Calculated properties

At the DFT (r2SCAN) level, Ba4CoNbO8 in Cmmm shows a maximum site-projected spin moment of 3.020 Bohr magnetons. According to PBEsol0, CoTa2O6 in P42/mnm (ferromagnetic) has a maximum site-projected spin moment of 2.722 Bohr magnetons. At the DFT (PBE) level, VCr2O6 in P42/mnm shows a maximum site-projected spin moment of 2.153 Bohr magnetons. At the DFT (PBEsol) level, MnVAs2Br2 in Pm (+4.5% [010]/[001] shear strain) shows a maximum site-projected spin moment of 2.962 Bohr magnetons, a total energy per atom referenced to zero strain of 3.944 meV/atom and a shear stress of 1.392 GPa. According to DFT (PBEsol), Li2MnO2 in P-3m1 has a maximum site-projected spin moment of 4.419 Bohr magnetons. At the DFT (LDA) level, K6IrCrF12 in R-3m shows a maximum site-projected spin moment of 2.691 Bohr magnetons. According to DFT (r2SCAN), RbNiHfF7 in Cmcm has a maximum site-projected spin moment of 1.790 Bohr magnetons. At the DFT (PBE) level, alpha-FeSO4 (-2.4% axial strain in the [100] direction) shows a maximum site-projected spin moment of 3.351 Bohr magnetons, a total energy per atom referenced to zero strain of 2.068 meV/atom and a uniaxial stress (+ tensile, − compressive) of -2.517 GPa. In the lab, unstrained FeSO4 (orthorhombic, Cmcm) shows an ordered moment of 4.1 μB (for Fe, 4.2 K).